* Y₃LiS₃TeSe (P6̄): PBE hole conductivity effective mass (directional harmonic mean) 0.819 m_0, highest Gamma-point phonon wavenumber of the calculated cell 436.1 cm-1, excess enthalpy over a mechanical mixture of P6̄2m LiY₃S₃Se₂ and P6̄2m LiY₃S₃Te₂ -2.894 meV/atom
* ordered K₀.₅Li₀.₅BiO₃ (R32): r²SCAN (remark: doubtful) hole conductivity effective mass (directional harmonic mean) 2.850 m_0
* HgSbSe3, sheet: PBEsol hole conductivity effective mass (directional harmonic mean) 0.261 m_0
* PtCs₂Cl₃F₃ (Fmm2): r2SCAN+SOC (remark: doubtful) hole conductivity effective mass (directional harmonic mean) 4.077 m_0